Simulation summary

GaCo₂Mn₄Si (P4̄m2)
functional: MS-PBEl
remark: doubtful
near-Fermi-level density of states (DOS, window half-width ≈ 0.2 eV): 0.340 states/eV per atom
spin polarisation near the Fermi level: 99.98 %
largest local magnetic moment (spin contribution): 2.909 μ_B

Pd₃Au₄Mn₂ (C2/m)
functional: r2SCAN
remark: not the ground state
near-Fermi-level density of states (DOS, window half-width ≈ 0.2 eV): 0.360 states/eV per atom
spin polarisation near the Fermi level: -20.31 %
largest local magnetic moment (spin contribution): 4.348 μ_B